| Formula | Space group | Functional | Remark | Result |
|---|---|---|---|---|
| NdCrO3 | Pnma | r²SCAN+U | - | maximum phonon frequency 722 1/cm; average phonon frequency ⟨ω⟩ 353 1/cm; ΘD from the first moment of the phonon DOS 678 K; largest phonon band gap 96 1/cm; ZPE 65.7 meV per atom; specific heat at constant volume at 298 K 0.394 J/g·K |
| Mn6Bi4O19 | I23, cubic | r²SCAN+U | has imaginary modes; may be too low, without LO-TO splitting | maximum phonon frequency 698 1/cm |